Relaxed structures from a DFT study of interstitial O near the interface of SiO2 on the polar faces of 4H-SiC (model 3)

They can include metastable forms and reference structures, such as a clean host or a free molecule. Learned potentials proposed many of the starting structures, and made any amorphous part.

A periodic cell (C91H8O63Si119), relaxed in r2SCAN:
281
Lattice="11.0972 0 0 -0.4268 11.089 0 -0.2774 0.1456 26.3739" pbc="T T T"
C 4.127 4.507 0.607
C 3.275 7.494 0.579
C 0.038 0.062 0.738
C 8.033 0.798 0.661
C 5.03 1.536 0.69
C 1.96 2.195 0.743
C 10.13 3.022 0.72
C 7.135 3.772 0.673
C 1.155 5.231 0.736
C 5.509 9.655 0.664
C 9.299 5.976 0.784
C 6.314 6.718 0.751
C 0.333 8.183 0.781
C 8.511 8.992 0.81
C 2.415 10.42 0.831
Si 3.717 2.762 1.228
Si 9.772 1.273 1.265
Si 6.739 2.036 1.302
Si 0.726 3.508 1.326
Si 8.85 4.252 1.314
Si 5.853 4.992 1.301
Si 2.866 5.75 1.259
Si 8.031 7.214 1.334
Si 5.014 7.951 1.29
Si 4.189 10.894 1.271
Si -0.104 6.466 1.359
Si 2.029 8.667 1.363
Si 10.229 9.456 1.397
Si 7.175 10.194 1.358
Si 1.625 0.554 1.61
C 9.73 1.286 3.192
C 6.729 2.03 3.192
C 3.723 2.77 3.157
C 0.747 3.508 3.221
C 8.856 4.246 3.209
C 5.862 4.99 3.19
C 2.884 5.741 3.17
C -0.097 6.469 3.244
C 8.018 7.226 3.222
C 5.011 7.95 3.188
C 7.167 10.172 3.232
C 4.17 10.897 3.188
C 2.039 8.675 3.251
C 10.177 9.436 3.275
C 1.613 0.553 3.401
Si 6.302 0.307 3.84
Si 8.441 2.519 3.831
Si 5.439 3.265 3.812
Si 2.458 4.011 3.819
Si 7.579 5.485 3.832
Si 4.584 6.224 3.823
Si 6.725 8.441 3.84
Si 3.743 9.177 3.849
Si 3.344 1.057 3.875
Si 0.311 1.803 3.9
Si 10.566 4.746 3.854
Si 1.61 6.954 3.863
Si 9.727 7.707 3.873
Si 0.767 9.896 3.936
Si 8.881 10.663 3.867
C 6.304 0.303 5.733
C 8.44 2.521 5.733
C 5.445 3.264 5.713
C 2.461 4.01 5.724
C 7.582 5.485 5.731
C 4.588 6.225 5.72
C 6.725 8.437 5.736
C 3.74 9.181 5.745
C 3.329 1.054 5.762
C 0.32 1.798 5.782
C 10.573 4.75 5.751
C 1.61 6.96 5.757
C 9.722 7.706 5.767
C 0.761 9.912 5.811
C 8.872 10.659 5.762
Si 6.726 2.031 6.346
Si 5.869 4.993 6.342
Si 1.61 0.564 6.4
Si 9.715 1.295 6.388
Si 3.741 2.784 6.358
Si 0.757 3.525 6.383
Si 8.867 4.252 6.36
Si 2.887 5.731 6.369
Si -0.095 6.475 6.388
Si 8.011 7.21 6.367
Si 5.016 7.944 6.361
Si 2.04 8.679 6.401
Si 10.146 9.427 6.413
Si 7.16 10.158 6.367
Si 4.173 10.902 6.37
C 6.723 2.027 8.229
C 3.733 2.784 8.237
C 8.877 4.255 8.246
C 5.867 4.995 8.228
C 5.012 7.941 8.246
C 4.163 10.898 8.247
C 1.604 0.566 8.295
C 9.717 1.291 8.271
C 0.761 3.525 8.275
C 2.881 5.735 8.261
C -0.091 6.485 8.282
C 8.019 7.212 8.254
C 2.031 8.684 8.289
C 10.148 9.432 8.309
C 7.161 10.15 8.257
Si 7.158 3.763 8.835
Si 10.99 0.07 8.945
Si 8.008 0.79 8.872
Si 5 1.544 8.852
Si 2.041 2.296 8.913
Si 10.152 3.012 8.894
Si 4.156 4.501 8.875
Si 1.179 5.249 8.917
Si 9.302 5.987 8.893
Si 6.31 6.723 8.863
Si 3.307 7.454 8.909
Si 8.447 8.925 8.926
Si 5.446 9.664 8.87
Si 2.459 10.411 8.902
Si 0.328 8.204 8.953
C 4.981 1.542 10.726
C 7.161 3.765 10.7
C 6.319 6.73 10.741
C 5.439 9.655 10.749
C 7.994 0.776 10.754
C 2.048 2.304 10.82
C 10.159 3.003 10.789
C 4.148 4.507 10.765
C 1.175 5.253 10.821
C 9.318 5.987 10.785
C 3.295 7.458 10.812
C 8.459 8.915 10.844
C 2.456 10.417 10.788
C -0.109 0.082 10.87
C 0.33 8.217 10.881
Si 6.696 2.033 11.27
Si 8.877 4.25 11.333
Si 5.874 5.003 11.301
Si 1.626 0.573 11.43
Si 3.763 2.796 11.446
Si 0.759 3.525 11.438
Si 2.879 5.734 11.446
Si 8.023 7.169 11.446
Si 5.017 7.931 11.381
Si 7.141 10.132 11.39
Si 4.173 10.898 11.365
Si 9.658 1.303 11.465
Si -0.087 6.483 11.493
Si 2.043 8.722 11.487
Si 10.151 9.453 11.541
C 6.61 2.02 13.065
C 5.853 5.017 13.117
C 8.899 4.237 13.16
C 4.211 10.882 13.239
C 1.718 0.59 13.29
C 0.793 3.573 13.34
C 5.008 7.891 13.255
C 7.074 10.055 13.257
C 9.296 1.243 13.397
C 3.788 2.819 13.424
C 2.889 5.752 13.371
C -0.063 6.482 13.44
C 8.024 7.118 13.377
C 2.067 8.768 13.418
C 10.152 9.498 13.512
Si 6.316 0.335 13.759
Si 8.134 2.67 13.85
Si 3.446 1.035 13.899
Si 5.596 3.336 13.873
Si 10.513 4.725 13.931
Si 7.527 5.275 13.894
Si 4.63 6.173 13.855
Si 6.703 8.329 13.853
Si 0.695 1.893 14.042
Si 2.495 4.052 14.018
Si 1.675 7.045 14.027
Si 9.712 7.699 14.045
Si 3.844 9.18 13.952
Si 8.667 10.582 14.013
Si 0.826 10.058 14.123
O 10.308 1.428 14.401
C 7.086 3.738 15.109
O 6.464 0.573 15.372
O 3.587 0.849 15.516
O 4.782 5.94 15.475
H 9.672 7.659 15.527
O 6.658 8.21 15.482
O 1.077 1.907 15.602
O 10.193 4.635 15.555
O 1.964 7.31 15.636
O 4.213 9.174 15.578
O 2.4 4.019 15.698
O 8.399 10.572 15.654
O 1.085 10.392 15.754
H 7.105 3.705 16.193
Si 5.5 8.728 16.493
Si 7.075 11.072 16.462
Si 2.51 0.359 16.623
Si 1.629 2.946 16.688
Si 10.619 4.888 17.09
Si 4.621 6.029 17.075
O 0.434 6.176 17.213
Si 1.859 6.857 17.185
O 6.235 9.938 17.282
O 7.905 1.159 17.477
O 2.342 1.778 17.546
O 3.087 5.874 17.54
O 5.124 7.521 17.503
O 0.453 3.638 17.556
O 5.417 4.84 17.803
O 2.676 10.545 17.829
O 9.425 5.312 18.102
O 1.825 7.878 18.433
Si 7.576 1.654 18.96
O 6.982 3.155 18.97
Si 5.674 4.078 19.206
O 10.518 7.58 19.447
Si 2.57 10.504 19.443
Si 9.663 6.183 19.48
O 6.521 0.66 19.7
O 4.43 3.148 19.662
Si 0.903 8.204 19.736
O 8.971 1.64 19.788
O 3.821 9.561 19.907
O 1.137 9.816 19.866
O 8.189 6.582 19.986
O 3.073 0.876 20.151
O 5.961 5.193 20.34
O 10.479 5.136 20.426
O 5.912 7.851 20.488
Si 3.841 2.145 20.805
Si 6.781 6.517 20.772
Si 4.782 8.891 21.022
O 1.368 7.604 21.177
Si 6.275 0.571 21.313
Si 9.04 1.684 21.398
O 5.048 1.539 21.704
O 5.563 10.127 21.748
O 2.916 3.006 21.806
O 9.379 3.179 21.872
Si 10.363 4.456 21.884
O 10.136 0.662 21.992
O 7.609 1.185 21.996
O 3.843 8.057 22.033
O 2.759 5.654 22.109
Si 2.476 7.241 22.3
O 7.128 6.369 22.352
O 0.682 4.064 22.525
Si 2.285 4.211 22.668
O 9.663 5.551 22.821
O 8.745 9.645 23.248
Si 8.261 6 23.435
Si 9.51 11.064 23.435
O 2.025 7.591 23.856
O -0.119 11.027 24.105
O 2.707 4.179 24.246
O 8.666 7.29 24.3
Si 8.061 8.752 24.414
O 9.039 0.838 24.459
O 7.761 4.929 24.507
O 6.454 8.628 24.513
O 5.279 4.128 24.61
O 7.156 2.441 24.656
O 3.964 9.117 24.673
O 5.965 11.114 24.656
O 4.087 6.407 24.754
Si 3.176 7.735 25.044
Si 3.925 4.827 25.118
Si 7.6 1 25.181
Si 6.76 3.883 25.197
Si 5.387 9.684 25.181
Si 0.826 0.4 25.555
O 1.365 1.975 25.696
O 8.544 9.447 25.784
O 1.749 10.556 25.779
H 4.76 1.666 25.965
H 9.885 3.192 25.995
H 0.824 5.371 26.011
H 6.057 6.86 26.03
H 9.057 6.136 26.069
H 0.054 8.339 26.057

A periodic cell (C91H8O63Si119), relaxed in r2SCAN:
281
Lattice="11.0972 0 0 -0.4268 11.089 0 -0.2774 0.1456 26.3739" pbc="T T T"
C 4.122 4.51 0.612
C 3.268 7.496 0.584
C 0.034 0.059 0.74
C 8.03 0.798 0.663
C 5.024 1.533 0.69
C 1.955 2.191 0.742
C 10.125 3.019 0.719
C 7.127 3.771 0.672
C 1.15 5.228 0.736
C 5.507 9.654 0.67
C 9.292 5.973 0.782
C 6.308 6.716 0.753
C 0.328 8.179 0.782
C 8.506 8.991 0.809
C 2.411 10.417 0.835
Si 3.712 2.76 1.227
Si 9.768 1.27 1.267
Si 6.732 2.033 1.301
Si 0.721 3.504 1.325
Si 8.843 4.248 1.311
Si 5.847 4.99 1.304
Si 2.859 5.749 1.262
Si 8.025 7.211 1.333
Si 5.008 7.949 1.292
Si 4.184 10.891 1.274
Si -0.11 6.462 1.358
Si 2.022 8.665 1.368
Si 10.224 9.452 1.397
Si 7.171 10.192 1.36
Si 1.621 0.551 1.612
C 9.723 1.278 3.192
C 6.72 2.023 3.191
C 3.716 2.763 3.157
C 0.74 3.5 3.219
C 8.848 4.238 3.206
C 5.854 4.982 3.191
C 2.877 5.733 3.173
C -0.105 6.461 3.242
C 8.01 7.218 3.22
C 5.003 7.944 3.189
C 7.159 10.166 3.232
C 4.162 10.89 3.19
C 2.032 8.668 3.254
C 10.169 9.428 3.274
C 1.607 0.545 3.402
Si 6.294 0.299 3.841
Si 8.432 2.51 3.829
Si 5.43 3.256 3.813
Si 2.451 4.001 3.819
Si 7.571 5.476 3.83
Si 4.577 6.217 3.824
Si 6.717 8.434 3.839
Si 3.337 1.049 3.877
Si 0.304 1.794 3.898
Si 10.558 4.736 3.851
Si 1.603 6.945 3.864
Si 9.719 7.697 3.87
Si 3.736 9.17 3.852
Si 0.759 9.888 3.937
Si 8.872 10.654 3.865
C 6.292 0.291 5.735
C 8.427 2.508 5.73
C 5.434 3.251 5.715
C 2.454 3.995 5.725
C 10.564 4.734 5.747
C 7.571 5.471 5.726
C 4.579 6.213 5.721
C 6.715 8.426 5.733
C 3.732 9.171 5.748
C 3.32 1.041 5.765
C 0.311 1.784 5.779
C 1.603 6.947 5.756
C 9.711 7.692 5.761
C 0.751 9.899 5.81
C 8.859 10.645 5.758
Si 6.715 2.017 6.348
Si 5.858 4.979 6.342
Si 1.601 0.549 6.399
Si 9.703 1.281 6.38
Si 3.732 2.767 6.364
Si 0.749 3.508 6.38
Si 8.855 4.238 6.353
Si 2.879 5.715 6.366
Si -0.105 6.46 6.379
Si 7.999 7.196 6.36
Si 5.008 7.933 6.362
Si 2.032 8.667 6.401
Si 10.133 9.412 6.405
Si 7.147 10.146 6.366
Si 4.163 10.89 6.378
C 6.711 2.009 8.234
C 3.722 2.76 8.248
C 8.861 4.238 8.236
C 5.854 4.976 8.228
C 8.003 7.193 8.244
C 5.004 7.928 8.249
C 1.593 0.547 8.294
C 9.705 1.273 8.258
C 0.751 3.503 8.271
C 2.874 5.713 8.255
C -0.102 6.465 8.268
C 2.025 8.669 8.289
C 10.132 9.414 8.296
C 7.144 10.136 8.256
C 4.151 10.884 8.261
Si 7.145 3.743 8.836
Si 10.977 0.052 8.93
Si 8 0.775 8.871
Si 4.993 1.527 8.874
Si 2.029 2.272 8.921
Si 10.136 2.994 8.878
Si 4.144 4.476 8.879
Si 1.169 5.229 8.903
Si 9.288 5.97 8.876
Si 6.297 6.702 8.862
Si 3.301 7.429 8.901
Si 0.316 8.185 8.93
Si 8.427 8.906 8.911
Si 5.432 9.65 8.884
Si 2.445 10.397 8.913
C 7.146 3.741 10.7
C 6.302 6.701 10.742
C 7.996 0.761 10.751
C 4.982 1.522 10.761
C 2.028 2.273 10.838
C 10.135 2.981 10.761
C 4.135 4.471 10.77
C 1.162 5.228 10.8
C 9.303 5.97 10.762
C 3.293 7.419 10.798
C 0.318 8.196 10.844
C 8.429 8.891 10.819
C 5.424 9.643 10.773
C 2.436 10.4 10.809
C 10.539 11.144 10.845
Si 6.708 2.01 11.296
Si 8.863 4.234 11.312
Si 5.859 4.972 11.307
Si 0.724 3.506 11.419
Si 2.865 5.692 11.44
Si 8.006 7.145 11.431
Si 5.008 7.907 11.387
Si 2.042 8.674 11.448
Si 7.137 10.127 11.393
Si 4.15 10.882 11.403
Si 1.584 0.547 11.457
Si 9.662 1.287 11.455
Si 3.746 2.764 11.473
Si -0.099 6.466 11.452
Si 10.118 9.42 11.487
C 6.7 1.985 13.108
C 8.885 4.243 13.133
C 5.839 4.975 13.126
C 0.696 3.517 13.3
C 5.01 7.872 13.263
C 7.12 10.1 13.269
C 4.161 10.878 13.296
C 1.573 0.562 13.367
C 9.616 1.301 13.413
C 2.864 5.673 13.365
C -0.073 6.479 13.377
C 8.009 7.097 13.357
C 2.078 8.684 13.351
C 10.112 9.439 13.426
C 3.767 2.768 13.459
Si 6.301 0.321 13.787
Si 6.721 8.337 13.847
Si 0.244 1.809 13.921
Si 8.265 2.649 13.881
Si 5.628 3.292 13.9
Si 10.488 4.759 13.886
Si 7.518 5.256 13.883
Si 4.61 6.128 13.857
Si 3.325 1.008 13.951
Si 2.387 3.955 14.005
Si 1.663 6.974 13.986
Si 9.697 7.672 14
Si 3.828 9.147 13.966
Si 0.773 9.905 13.95
Si 8.76 10.646 14.006
C 7.142 3.728 15.119
O 6.428 0.529 15.406
O 0.204 2.007 15.54
O 10.123 4.86 15.509
O 4.769 5.898 15.476
H 9.688 7.671 15.482
O 6.678 8.207 15.472
O 3.364 0.85 15.578
O 1.94 7.149 15.597
O 4.209 9.128 15.596
O 1.124 9.686 15.588
O 8.437 10.637 15.642
O 2.081 3.849 15.651
H 7.148 3.725 16.204
Si 5.52 8.703 16.494
O 0.655 10.773 16.453
Si 7.089 11.059 16.466
Si 1.094 2.888 16.563
Si 2.478 0.496 16.867
Si 10.463 5.036 17.079
Si 4.635 6.003 17.078
Si 1.872 6.835 17.179
O 6.279 9.902 17.286
O 0.463 6.147 17.355
O 7.884 1.155 17.48
O 1.943 1.888 17.501
O 0.061 3.652 17.541
O 3.104 5.859 17.545
O 5.162 7.487 17.5
O 5.439 4.809 17.789
O 2.917 10.819 17.967
O 9.295 5.588 18.061
O 1.876 7.956 18.354
Si 7.599 1.652 18.968
O 7.047 3.171 18.985
Si 5.743 4.103 19.209
O 10.572 7.722 19.436
Si 9.669 6.358 19.471
Si 2.66 10.612 19.55
O 6.527 0.697 19.74
O 4.509 3.19 19.727
Si 0.982 8.289 19.683
O 9.009 1.587 19.765
O 1.216 9.899 19.829
O 3.872 9.639 20.004
O 8.246 6.777 20.087
O 3.094 0.969 20.278
O 6.059 5.261 20.287
O 10.475 5.25 20.36
O 5.927 7.912 20.523
Si 6.814 6.592 20.796
Si 3.91 2.225 20.893
O 1.466 7.679 21.12
Si 4.837 8.957 21.103
Si 6.327 0.627 21.362
Si 9.105 1.699 21.369
O 5.11 1.596 21.783
O 9.467 3.207 21.761
Si 10.382 4.53 21.804
O 5.633 10.185 21.819
O 2.983 3.09 21.874
O 10.173 0.674 22.003
O 7.672 1.253 22.004
O 2.816 5.726 22.109
O 3.894 8.126 22.106
Si 2.516 7.308 22.296
O 7.091 6.385 22.383
O 0.71 4.179 22.451
Si 2.303 4.303 22.675
O 9.631 5.559 22.776
O 8.732 9.659 23.248
Si 8.25 6.006 23.434
Si 9.509 11.072 23.44
O 2.027 7.625 23.849
O -0.123 11.011 24.115
O 2.671 4.256 24.265
O 8.673 7.295 24.295
Si 8.058 8.755 24.413
O 9.044 0.852 24.464
O 7.759 4.93 24.507
O 6.451 8.627 24.518
O 5.266 4.141 24.609
O 7.143 2.444 24.657
O 3.958 9.14 24.69
O 5.972 11.115 24.661
O 4.095 6.436 24.767
Si 3.171 7.756 25.049
Si 3.92 4.856 25.128
Si 7.602 1.007 25.184
Si 6.748 3.888 25.194
Si 5.39 9.689 25.189
Si 0.822 0.394 25.56
O 1.363 1.968 25.695
O 8.541 9.449 25.784
O 1.744 10.549 25.784
H 4.754 1.66 25.964
H 9.88 3.186 25.994
H 0.823 5.367 26.011
H 6.049 6.858 26.032
H 9.051 6.133 26.067
H 0.051 8.336 26.058

A periodic cell (C91H8O63Si119, charge -1, net moment 1 μB), relaxed in r2SCAN:
281
Lattice="11.0972 0 0 -0.4268 11.089 0 -0.2774 0.1456 26.3739" pbc="T T T"
C 4.116 4.502 0.589
C 3.269 7.49 0.58
C 0.033 0.057 0.736
C 8.028 0.795 0.662
C 5.024 1.53 0.686
C 1.954 2.188 0.739
C 10.125 3.016 0.716
C 7.128 3.77 0.664
C 1.15 5.225 0.732
C 6.308 6.714 0.747
C 5.506 9.651 0.67
C 9.293 5.971 0.777
C 0.329 8.177 0.778
C 8.506 8.987 0.806
C 2.41 10.414 0.827
Si 3.711 2.758 1.22
Si 9.767 1.267 1.263
Si 6.733 2.033 1.297
Si 0.722 3.501 1.323
Si 8.843 4.246 1.306
Si 5.843 4.986 1.29
Si 2.861 5.744 1.253
Si 8.025 7.208 1.329
Si 5.008 7.945 1.289
Si 4.185 10.888 1.27
Si -0.109 6.459 1.354
Si 2.025 8.661 1.362
Si 10.225 9.45 1.392
Si 7.171 10.189 1.358
Si 1.62 0.547 1.607
C 9.728 1.277 3.189
C 6.725 2.022 3.187
C 3.72 2.762 3.151
C 0.744 3.499 3.217
C 8.852 4.237 3.202
C 5.856 4.981 3.181
C 2.882 5.731 3.166
C -0.1 6.46 3.238
C 8.014 7.217 3.216
C 5.008 7.941 3.187
C 2.037 8.667 3.249
C 7.164 10.164 3.23
C 4.166 10.889 3.187
C 10.175 9.426 3.27
C 1.612 0.544 3.397
Si 6.299 0.298 3.839
Si 8.438 2.509 3.827
Si 5.435 3.256 3.809
Si 2.456 4.001 3.817
Si 7.574 5.475 3.826
Si 4.581 6.215 3.821
Si 6.722 8.432 3.839
Si 3.342 1.048 3.874
Si 0.309 1.793 3.897
Si 10.563 4.736 3.85
Si 1.608 6.944 3.861
Si 9.724 7.696 3.869
Si 3.741 9.168 3.851
Si 0.765 9.886 3.935
Si 8.878 10.653 3.864
C 6.302 0.291 5.731
C 8.438 2.509 5.725
C 5.443 3.252 5.709
C 2.462 3.996 5.721
C 10.572 4.736 5.744
C 7.579 5.472 5.723
C 4.587 6.213 5.718
C 6.723 8.425 5.732
C 3.74 9.169 5.745
C 3.329 1.041 5.76
C 0.321 1.784 5.776
C 1.611 6.947 5.753
C 9.72 7.692 5.76
C 0.761 9.898 5.807
C 8.87 10.645 5.755
Si 6.726 2.019 6.345
Si 5.868 4.98 6.343
Si 1.611 0.549 6.4
Si 9.715 1.281 6.38
Si 3.742 2.77 6.362
Si 0.758 3.51 6.38
Si 8.865 4.239 6.353
Si 2.888 5.717 6.369
Si -0.095 6.461 6.385
Si 8.009 7.197 6.364
Si 5.015 7.931 6.365
Si 2.041 8.665 6.404
Si 10.144 9.412 6.409
Si 7.158 10.145 6.366
Si 4.172 10.889 6.377
C 6.727 2.012 8.225
C 3.737 2.765 8.241
C 8.875 4.241 8.233
C 5.867 4.978 8.227
C 8.017 7.196 8.245
C 5.013 7.926 8.25
C 1.607 0.547 8.29
C 9.72 1.274 8.255
C 0.763 3.507 8.267
C 2.885 5.717 8.256
C -0.089 6.468 8.272
C 2.037 8.668 8.29
C 10.148 9.414 8.297
C 7.161 10.134 8.252
C 4.165 10.883 8.255
Si 7.16 3.746 8.838
Si 10.992 0.051 8.935
Si 8.014 0.775 8.867
Si 5.01 1.529 8.866
Si 2.043 2.276 8.917
Si 10.149 2.996 8.88
Si 4.157 4.483 8.884
Si 1.182 5.232 8.912
Si 9.301 5.971 8.884
Si 6.311 6.704 8.867
Si 3.309 7.432 8.918
Si 0.331 8.189 8.947
Si 8.447 8.908 8.922
Si 5.449 9.649 8.88
Si 2.459 10.394 8.916
C 8.012 0.76 10.738
C 5.003 1.523 10.742
C 7.167 3.746 10.7
C 6.321 6.706 10.741
C 2.049 2.28 10.819
C 10.152 2.984 10.758
C 4.15 4.482 10.771
C 1.177 5.234 10.805
C 9.318 5.974 10.765
C 3.301 7.426 10.822
C 8.459 8.895 10.833
C 5.449 9.639 10.759
C 2.456 10.396 10.806
C -0.538 11.146 10.844
C 0.337 8.2 10.863
Si 6.728 2.012 11.289
Si 8.886 4.239 11.329
Si 5.877 4.977 11.312
Si 1.609 0.553 11.446
Si 9.675 1.286 11.449
Si 0.744 3.509 11.422
Si 8.025 7.149 11.445
Si 5.025 7.909 11.389
Si 7.159 10.127 11.393
Si 4.177 10.879 11.381
Si 3.77 2.768 11.456
Si 2.872 5.696 11.471
Si -0.087 6.467 11.472
Si 2.049 8.684 11.497
Si 10.153 9.429 11.526
C 6.725 1.987 13.095
C 8.917 4.249 13.148
C 5.858 4.984 13.126
C 1.613 0.583 13.325
C 0.723 3.516 13.291
C 5.028 7.874 13.256
C 7.145 10.099 13.264
C 4.197 10.869 13.251
C 9.627 1.296 13.383
C 3.809 2.768 13.408
C 2.865 5.673 13.413
C -0.067 6.478 13.374
C 8.027 7.105 13.368
C 2.079 8.705 13.43
C 10.159 9.454 13.487
Si 6.324 0.321 13.767
Si 3.376 1.015 13.897
Si 0.259 1.805 13.878
Si 8.288 2.653 13.879
Si 5.651 3.292 13.887
Si 10.528 4.753 13.942
Si 7.541 5.255 13.895
Si 4.623 6.134 13.861
Si 6.736 8.34 13.854
Si 2.419 3.905 14.013
Si 9.72 7.67 14.028
Si 3.85 9.152 13.952
Si 8.779 10.653 14.018
Si 1.634 6.974 14.052
Si 0.817 9.985 14.075
C 7.148 3.718 15.11
O 6.425 0.521 15.382
O 3.482 0.809 15.509
O 0.162 1.912 15.489
O 10.303 4.819 15.544
O 4.791 5.939 15.475
H 9.7 7.639 15.507
O 6.667 8.221 15.477
O 2.194 3.604 15.631
O 4.201 9.138 15.581
O 8.434 10.652 15.646
O 1.704 7.133 15.687
O 1.051 10.233 15.714
H 7.202 3.7 16.193
Si 1.144 2.682 16.536
Si 5.504 8.718 16.498
Si 7.076 11.073 16.463
Si 2.463 0.148 16.579
Si 4.606 6.032 17.073
Si 10.302 4.746 17.23
O 1.811 1.434 17.315
Si 1.718 6.672 17.259
O 6.262 9.917 17.282
O 7.849 1.176 17.458
O 3.077 5.822 17.489
O 5.112 7.521 17.507
O 0.327 3.516 17.59
O 9.125 3.596 17.568
O 0.413 5.875 17.572
O 5.453 4.866 17.782
O 2.797 10.516 17.799
O 9.215 5.88 17.956
O 1.788 7.835 18.406
Si 7.619 1.725 18.933
O 6.97 3.192 19.075
Si 5.693 4.156 19.208
Si 9.589 6.456 19.409
Si 2.628 10.574 19.409
O 10.482 7.826 19.506
O 6.557 0.715 19.689
O 4.409 3.274 19.654
Si 0.924 8.273 19.712
O 9.008 1.609 19.759
O 1.212 9.877 19.827
O 3.871 9.673 19.935
O 3.097 0.983 20.043
O 8.19 6.833 20.132
O 5.983 5.303 20.307
O 10.371 5.287 20.279
O 5.874 7.942 20.552
Si 3.841 2.235 20.761
Si 6.762 6.622 20.813
Si 4.791 9.013 21.078
O 1.392 7.662 21.162
Si 6.298 0.675 21.292
Si 9.073 1.733 21.356
O 5.044 1.624 21.663
Si 10.347 4.584 21.725
O 2.894 3.065 21.776
O 9.475 3.228 21.763
O 5.587 10.244 21.791
O 10.128 0.691 22
O 7.623 1.311 21.983
O 2.867 5.747 22.084
O 3.82 8.214 22.088
Si 2.495 7.318 22.287
O 0.698 4.288 22.37
O 7.03 6.395 22.409
Si 2.295 4.317 22.593
O 9.598 5.593 22.727
O 8.73 9.656 23.248
Si 8.226 6.012 23.412
Si 9.492 11.078 23.427
O 2.02 7.602 23.858
O -0.136 11.026 24.105
O 2.682 4.24 24.191
O 8.653 7.286 24.301
Si 8.054 8.752 24.408
O 9.03 0.843 24.466
O 7.771 4.919 24.495
O 6.446 8.634 24.517
O 5.269 4.139 24.598
O 7.134 2.439 24.66
O 3.951 9.132 24.696
O 5.953 11.119 24.668
O 4.095 6.426 24.762
Si 3.168 7.743 25.043
Si 3.908 4.841 25.089
Si 7.591 1.003 25.182
Si 6.752 3.89 25.183
Si 5.382 9.688 25.187
Si 0.815 0.397 25.55
O 1.358 1.971 25.692
O 8.541 9.444 25.782
O 1.739 10.553 25.777
H 4.756 1.658 25.961
H 9.881 3.184 25.991
H 0.821 5.363 26.006
H 6.05 6.86 26.026
H 9.049 6.132 26.062
H 0.052 8.333 26.054
